rock-salt BaS(110) surface [Fm-3m], film thickness 13.7 Å | PET-OMat-S (machine-learned potential) | surface energy γ 0.63 J/m²
Te [Pm-3m], (111) surface, 3.6 Å film | MACE-MPA-0 (machine-learned potential) | surface energy γ 0.32 J/m²
MoB4 [Immm], (110) surface, 7.6 Å film | GGA-PBEsol | surface energy γ 2.30 J/m²
GeZrO4(010) surface [Cmmm], film thickness 6.7 Å | r2SCAN+rVV10 (remark: doubtful: it includes the strain energy of another functional's geometry) | surface energy γ 1.23 J/m²
Pt2SeTe3(010) surface [Cm], film thickness 6.0 Å | GGA-PBE (remark: doubtful: it includes the strain energy of another functional's geometry) | surface energy γ 0.67 J/m²
CeAl3(111) surface [Pm-3m], film thickness 5.0 Å | GGA-PBEsol | surface energy γ 1.34 J/m²
InAlSb2(11-20) surface [P3m1], film thickness 8.9 Å | r2SCAN+D4 (remark: doubtful: it includes the strain energy of another functional's geometry) | surface energy γ 0.53 J/m²
W2GeSi3 [Amm2], (010) surface, 9.1 Å film | AM05 (remark: doubtful: it includes the strain energy of another functional's geometry) | surface energy γ 2.36 J/m²
ZrTiN2 [R-3m], (11-20) surface, 4.7 Å film | GGA-PBEsol | surface energy γ 2.96 J/m²
LaLuO3(11-20) surface [P3m1], film thickness 5.6 Å | GGA-PBEsol (remark: doubtful: it includes the strain energy of another functional's geometry) | surface energy γ 1.26 J/m²
Pd3Ag [I4/mmm], (100) surface, 5.8 Å film | r2SCAN meta-GGA | surface energy γ 1.55 J/m²
NiCuSi [F-43m], (110) surface, 9.5 Å film | PET-OMat-S (machine-learned potential) | surface energy γ 1.38 J/m²
WNbO4(010) surface [Cmmm], film thickness 14.1 Å | optB88-vdW (remark: doubtful: it includes the strain energy of another functional's geometry) | surface energy γ 1.40 J/m²
InAl2N2As(11-20) surface [P3m1], film thickness 5.2 Å | SevenNet-l3i5 (machine-learned potential) | surface energy γ 0.66 J/m²
CuPt-type InGaP2(11-20) surface, film thickness 4.1 Å | PW91 (remark: doubtful: it includes the strain energy of another functional's geometry) | surface energy γ 0.52 J/m²
CoAs2 [P21/c], (010) surface, 8.7 Å film | GGA-PBEsol | surface energy γ 1.47 J/m²
InAlN2(11-20) surface [P3m1], film thickness 9.9 Å | GGA-PBEsol | surface energy γ 1.47 J/m²
In2AlSb3(100) surface [I-4m2], film thickness 6.8 Å | PET-OMat-S (machine-learned potential) | surface energy γ 0.42 J/m²
AlB2-type YB2 [P6/mmm], (11-20) surface, 11.5 Å film | GGA-PBEsol | surface energy γ 2.27 J/m²
InGa2As3(010) surface [Imm2], film thickness 6.2 Å | r2SCAN meta-GGA | surface energy γ 0.70 J/m²
β-Ga2O3(001) surface, film thickness 11.2 Å | rev-vdW-DF2 (remark: doubtful: it includes the strain energy of another functional's geometry) | surface energy γ 1.39 J/m²
Ga3NAs2(11-20) surface [P3m1], film thickness 3.7 Å | PBEsol+D3(BJ) (remark: doubtful: it includes the strain energy of another functional's geometry) | surface energy γ 0.57 J/m²
wurtzite AlP [P63mc], (11-20) surface, 7.7 Å film | GGA-PBEsol | surface energy γ 0.89 J/m²
W2Ni3Si(10-10) surface [P63/mmc], film thickness 12.3 Å | SevenNet-l3i5 (machine-learned potential) | surface energy γ 3.22 J/m²